{"formula": "Hf2Al3C4", "sg": "P63/mmc", "xc": "r²SCAN+SOC", "remark": "doubtful: it includes the strain energy of another functional's geometry", "formation energy [eV/atom]": -0.67}
{"formula": "hexagonal FeSe", "sg": "P63/mmc", "xc": "SCAN", "remark": "doubtful: it includes the strain energy of another functional's geometry", "formation energy [eV/atom]": -0.12, "lab value": "formation enthalpy -75 kJ/mol, or -0.39 eV/atom (NiAs type, 298 K)"}
{"formula": "Hf3SnO8", "sg": "I212121", "xc": "DFT (PBEsol)", "formation energy [eV/atom]": -3.15}
{"formula": "Au2AgSn2", "sg": "P3m1", "xc": "r2SCAN meta-GGA", "formation energy [eV/atom]": -0.04}